## amorphous InGaZnO4, Zn atom (neighbours O at 1.93, 2.02, 2.02 and 2.03 Å; nearest metal In at 2.94 Å; 2.39 Å from the defect) at an O vacancy (charge +2; the missing O was bonded to 2 Ga and 1 Zn; nearest metals Ga at 2.3 Å, Zn at 2.4 Å, Ga at 2.4 Å, Ga at 3.1 Å and In at 3.5 Å)
HSE06 ΔSCF on r2SCAN geometries results
remark: not checked against measurements; a learned potential made the glass; without the cell's charged background, about 0.2 eV higher per unit of positive charge
core-level Zn 2p binding-energy shift (relative to its element's mean in the defect-free film): 0.49 eV